| Formula | Case | Functional | Remark | Electron affinity (EA) [eV] |
|---|---|---|---|---|
| Ba$_{3}$ICl$_{5}$ | 2D form | r²SCAN | doubtful | 1.88 |
| HfS$_{2}$ | 2D form | PBE+D3(BJ) | - | 5.13 |
| Hg3AsSe4I | sheet, +1% biaxial strain in its plane | PBEsol | doubtful | 3.94 |
| MoSe$_{2}$ | 2D form | HSE06@PBE | - | 3.31 |